When a neutral Pt-on-Rh antisite in RhPt (I41/amd) (32-atom cell) is calculated with r2SCAN+SOC, the density of states N(E) averaged over approximately EF ± 0.4 eV is 1.477 states/eV per atom. When the (10-10) surface of Cd3SSeTe (P63mc) (3.8 Å thick film) is calculated with mBEEF, the VBM depth below vacuum is 5.6 eV.